crystal & space group & case & method & remark & result \\
\hline
adsorbate-free Ir(111) & - & O atom (bonded to Mo, and to Ir of the surface) of intact adsorbed MoOCl4, surface coverage 0.98 nm⁻² & PBEsol ΔSCF on r2SCAN+rVV10 geometries & not checked against measurements; partly dissociated, with a bond stretched by over 18%; at best metastable, as a reacted form is lower & O 1s binding energy shift relative to O bonded to Mo in gas-phase MoOCl₄ (work function of the adsorbate-free surface added) -3.10 eV \\
orthorhombic antipolar HfO₂ (space group No. 61, Pbca) containing calcium on 3.12% of its cation sites and charge-balancing oxygen vacancies on 1.56% of its O sites & - & ε_xx = ε_yy = -3% referred to the polar phase's (111) plane, this phase's own lowest-energy orientation, one SQS realization, Hf₃₁CaO₆₃ & HSE06 on r2SCAN+rVV10 geometries & not checked against measurements & theoretical electronic band gap (counting any defect levels) 5.49 eV \\
amorphous In-Ga-Zn oxide (In:Ga:Zn = 5:1:3) & - & O atom (neighbours In at 2.09 Å (which has 6 O), In at 2.11 Å (6 O), In at 2.24 Å (6 O), In at 2.25 Å (6 O)), defect-free, quenched sample 1, 1 eV broadening, energy scale calibrated to ZnO's measured peak & LAK with a full core hole on r2SCAN geometries & such values missed their lab check; a learned potential made the glass & onset energy of the oxygen K-edge NEXAFS spectrum at the 0.25 Mb level 531.59 eV; O K-edge XAS intensity-weighted average energy (IWAE, 528–548 eV) 538.60 eV; oxygen K-edge absorption peak energy (1st of 3 peaks) 533.0 eV; O K-edge XAS peak position (peak 2 of 3) 538.0 eV; O K-edge photoabsorption peak location (no. 3 of 3) 541.7 eV \\
reaction Ta((CH3)3CNH)(NH2)* → Ta((CH3)3CN)(NH2)* + H* on N-terminated ε-TaN(10-11) & - & - & r2SCAN+rVV10//rev-vdW-DF2 & this method puts whole depositions too far uphill & ΔE_r (each adsorbed species calculated separately) -1.21 eV \\
a 3-layer stack of BN in Ab Bc Ca stacking & - & sites lettered from the bottom, anions in capitals & HSE06 on r2SCAN+rVV10 geometries & not checked against measurements & layer 2 character of the conduction-band minimum (bottom layer = 1) 44 %; layer 3 character of the conduction-band minimum (bottom layer = 1) 40 % \\
clean AlN(101̄0) & - & Cl atom (in ClMoO2; bonded to Mo, and to Al of the surface) of reacted MoO2Cl2 (split into ClMoO2 (on Al and N) and Cl (on Al)), surface coverage 1.08 nm⁻² & r2SCAN on r2SCAN+rVV10 geometries & other products may be lower & ground-state QTAIM charge of Cl -0.74 e; Bader charge on core-ionised Cl, counting the hole's positive charge 0.00 e; gain in QTAIM electron population of the adsorbate due to the core hole (exaggerates the charge transfer) 0.26 \\
gaseous SiMe(OMe)3 & - & name: trimethoxy(methyl)silane & ωB97M-V//ωB97X-D3(BJ) & not checked against measurements & ionisation energy (vertical) 10.29 eV; adiabatic IE 9.50 eV \\
Ni_5 cluster on the clean GaN(101̄0) surface & - & lowest-energy geometry found, no chemical reaction with the support & GGA-PBEsol & the same calculation in r2SCAN+rVV10 missed its lab check & energy per atom to break the cluster up completely into isolated adatoms on the surface 0.90 eV; energy cost of splitting off one atom as an isolated adatom 1.20 eV; energy per atom above the bulk-metal reference 1.29 eV; mean adsorption energy per atom relative to free atoms (positive = exothermic) 4.17 eV; E_3 + E_2 − E_N (adsorbed clusters, N the total number of atoms) 1.16 eV \\
clean monoclinic HfO₂(1̄11) slab & - & surface Hf atom (bonded to 6 O, and to F of the adsorbate; 1.0 Å below the adsorbate-free surface's top heavy atom; one of 3 alike) beside reacted NF3 (split into NO (with O from the slab, with no bond to the surface) and 3 × F (on Hf)), surface coverage 0.76 nm⁻² & r2SCAN on r2SCAN+rVV10 geometries & other products may be lower & ground-state QTAIM charge of Hf 2.69 e; Bader charge on core-ionised Hf, counting the hole's positive charge 2.85 e; initial-state ΔBE(Hf 4f7/2) range across like atoms (max − min) 0.35 eV \\
bare Cu(111) substrate & - & ordered monolayer of the thiol C11H22S (R-SH → RS* + ½ H2, R = undec-10-enyl), molecular coverage 5.21 nm⁻², 2 per periodic cell & BEEF-vdW on rev-vdW-DF2 geometries & not checked against measurements; without the metal adatoms that real thiolates bind & ΔE_rxn per molecule (vs uncoated surface + gas, negative if favourable) -1.21 eV \\
amorphous indium gallium zinc oxide with an atomic ratio of In:Ga:Zn = 4:2:3 & - & In atom (bonded to 5 O; 2.68 Å from the defect) at an O vacancy holding two H (charge +2; as one H on metal and a hydroxyl; the missing O was bonded to 4 In; nearest metals In at 2.1 Å, In at 2.3 Å, In at 2.6 Å, In at 2.6 Å and In at 3.3 Å) & LAK on r2SCAN geometries & such values missed their lab check, which had only other elements; a learned potential made the glass; the sign means little, as η is near 1 & C_Q(¹¹⁵In) -319 MHz \\
monoclinic ZrO2 & P21/c & interstitial F next to interstitial H, charge 0, atom: Zr with 7 O at 2.06 to 2.37 Å and 1 F at 2.35 Å, 2.4 Å from the defect & r2SCAN ΔSCF & such values missed their lab check, which had only other elements & Zr 3d core-level shift (CLS) referenced to the ideal bulk crystal 0.29 eV; initial-state contribution to the Zr 3d core-level shift relative to the perfect crystal 0.33 eV; ΔE_B(Zr 3d) due to final-state effects (vs. the pristine host) -0.04 eV \\
surface reaction CH₂OH(a) → CHOH(a) + H(a) over CoAl(110) & - & - & non-spin-polarized r2SCAN+rVV10//rev-vdW-DF2 in VASP & the same calculation in rev-vdW-DF2 missed its lab check; these minima needn't be the lowest & forward reaction barrier relative to the local minimum directly before the TS 0.203 eV; reverse activation energy relative to the adjacent product-side local minimum 0.474 eV \\
aqueous-phase B–F bond cleavage in [B(OH)₂F-F]⁻ by H2O with assistance from HF & - & dissociative reaction path, 1 M etchant, 3 added explicit waters & ωB97M-V/C-PCM//B3LYP-D4 & this method missed its lab check; the change with temperature is unreliable & log₁₀(k_TST/s⁻¹) per bond (80 °C, [etchant] = 1 M) 2.1 \\
H-terminated Si(110) (one H per top-layer Si atom) & - & SiH4 adsorbed, lateral cell area 1.25 nm², under 10 Pa of gas & transition-state theory on HSE06-D3(BJ)//r2SCAN+rVV10 & not checked against measurements & log10 θ_eq of the intact molecule at 250 °C, neglecting reactions -7.8 \\
amorphous indium gallium zinc oxide with an atomic ratio of In:Ga:Zn = 1:2:1 & - & Ga atom (bonded to 4 O; 3.70 Å from the defect) at interstitial H (charge -1; as a hydroxyl; nearest metals Ga at 2.4 Å, Zn at 2.5 Å, Zn at 2.5 Å, In at 2.6 Å and Ga at 2.8 Å) & HSE06 on r2SCAN geometries & such values missed their lab check; a learned potential made the glass; metals trap two of the electrons, and in HSE06 such forms are almost never as stable as charge +1 & C_Q(⁷¹Ga) -16.5 MHz \\
hexagonal lanthanum(III) oxide & - & Nᵢ migration, path: the lowest for long-range travel within one plane, charge -3 & HSE & not checked against measurements & lowest eigenvalue of the saddle-point elastic dipole tensor relative to the orientation-averaged ground state (positive for lattice expansion) 3.8 eV; second-largest eigenvalue of the migration dipole tensor P_sad − ⟨P_gs⟩, ground state averaged over its orientations, positive sign for dilation 11.9 eV; max. principal value of the migration dipole tensor, transition state minus orientational average of the ground state (> 0 for expansion) 19.1 eV \\
polar orthorhombic (Pca21) ZrO2 with Gd on 6.25% of the cation sites and compensating vacancies on 1.56% of the O sites & - & (111) film at +2% biaxial strain, one quasi-random Zr30Gd2O63 cell & r²SCAN & not checked against measurements & mean strain-clamped static permittivity, electronic plus ionic 32.3; ε_⊥ (static, normal to the film plane, fixed strain) 31.2; orientationally averaged ε_∞ 4.94; static relative permittivity ε_r along the long axis a at constant strain 22.9; strain-clamped static dielectric constant ε_bb 32.4; static dielectric constant along the polar c axis at fixed strain 41.5 \\
amorphous Ga-Zn oxide (Ga:Zn = 1:1) & - & O vacancy (charge +1; the missing O was bonded to 1 Ga and 2 Zn; nearest metals Ga at 1.6 Å, Zn at 1.6 Å, Zn at 2.5 Å, Ga at 3.3 Å and Ga at 3.3 Å) & HSE06 on r2SCAN geometries & not checked against measurements; a learned potential made the glass; this form is never the stable one in HSE06 & square root of the second central moment of the full EPR spectrum due to In, Ga and H hyperfine interactions 53.9 mT; standard deviation of the full EPR spectrum due to In, Ga and H hyperfine splittings excluding the largest-contributing nucleus 2.6 mT; participation ratio P of the spin distribution (~160-atom cell, whole cell = 1) 0.041 \\
amorphous In-Ga oxide (In:Ga = 1:5) & - & Ga atom (bonded to 4 O at 1.81 to 1.92 Å), defect-free, quenched sample 1 & HSE06 on r2SCAN geometries & such values missed their lab check; a learned potential made the glass & C_Q(⁷¹Ga) 25.0 MHz \\
reaction SiClI₃(g) + e⁻ → SiI₃⁺(g) + Cl(g) + 2e⁻ & - & - & B2GP-PLYP-D3(BJ)//ωB97X-D3(BJ) & not checked against measurements & thermodynamic energy threshold E_thr at 0 K 11.38 eV \\
amorphous SiO₂ surface bearing 4.1 OH groups per nm² & - & reaction O-H* + Hf(NMe2)4 → O-Hf(NMe2)3* + HNMe2 (Hf(NMe2)4 = tetrakis(dimethylamido)hafnium) at a full inhibitor layer of acetic acid (bound by AcOH + OH* → C2H3O2* + H2O; 3.4 per nm²), less one molecule per cell,, lateral cell area 1.45 nm², under 10 Pa of gas & transition-state theory on optB88-vdW//r2SCAN+rVV10 & not checked against measurements; from a constrained structure, not a true saddle; one patch of a glass that a learned potential made; the slab has a lower form; with estimated vibrations & lg(k_rev/s⁻¹), T = 250 °C -1.0; log10 of the reactive uptake coefficient at 250 °C 0.0 \\
H-occupied O vacancy in amorphous In-Zn oxide with In:Zn = 2:1 & - & - & DD-PBE0 & a learned potential made the glass; not checked against measurements; leaves out levels buried in the valence band; some of its traps are shallow in r2SCAN, and may ionise in a larger cell & standard deviation over sites of the occupied Kohn-Sham defect level, charge -1 0.36 eV \\
*MoCl₄ → *MoCl₃ + *Cl over Mo(110) & - & - & r2SCAN+rVV10//rev-vdW-DF2 & the same calculation in rev-vdW-DF2 missed its lab check; the barrier may be too low, as DFT didn't follow the whole path; it probably has a faster way to split; the top lies below the separated reactants or products & forward barrier E_a,fwd, referenced to the adsorbed reactant 0.18 eV; apparent activation energy relative to the gas-phase reactant -5.73 eV \\